Task: estimate the PBE result for MgSn7 (Fm-3m).
Answer: total magnetic moment per atom 0.0 μB per atom

Q: What does PBEsol give for orthorhombic Sr(N3)2 (#70) (compare: mixture)?
A: The PBEsol equilibrium volume is 14.66 Å^3/atom and the E_form at the PBEsol level is -0.268 eV atom⁻¹.
Experimentally, Sr(N3)2 (Fddd) has a formation enthalpy of 8.8 kJ/mol (298 K).

Task: estimate the r2SCAN result for monoclinic Ba2SbTe (#14).
Answer: cell volume per atom 45 Å^3/atom

Q: What does r²SCAN+rVV10 give for orthorhombic K2HgTe2 (#55)?
A: The volumetric mass density is 4.64 g cm⁻³ and the cohesion energy is 2.37 eV atom⁻¹.

Task: estimate the HSEsol result for trigonal RbLiAl2Se4 (#144).
Answer: computed minimum direct band gap 3.73 eV and volumetric mass density 3.70 g cm⁻³

Q: What does r²SCAN with independent particles and HSE06's gap, where absorption reaches 1 per μm give for monoclinic PdBr4 (#13) (gap: HSE06, wavelength: 589, thickness: 500) (remark: by direct transitions alone, 0.29 eV above the indirect gap)?
A: The threshold energy hν for an absorption coefficient of 1 per micron is 1.30 eV.

Q: What does r2SCAN give for tetragonal Rb2HgF4 (#123)?
A: The total magnetic moment per atom is 0.0 μB per atom.

Task: estimate the r2SCAN result for rhombohedral Tl6TeO12 (#148).
Answer: volumetric mass density 9.91 g cm⁻³, energy above the convex hull of competing phases -26 meV per atom and cohesion energy 3.46 eV atom⁻¹

Q: What does HSE06+D3 give for monoclinic Sr2Cd3I10 (#12)?
A: The computed E_g is 2.3 eV.

Q: What does r²SCAN+rVV10 give for tetragonal NaAgAl2Te4 (#82)?
A: The formation enthalpy is -0.6 eV atom⁻¹.

Task: estimate the r2SCAN result for monoclinic PbZn3Ga2O8 (#12).
Answer: cell volume per atom 11 Å^3/atom

Task: estimate the r2SCAN result for cubic Zr2SnN4 (#227).
Answer: total magnetic moment per atom 0.0 μB per atom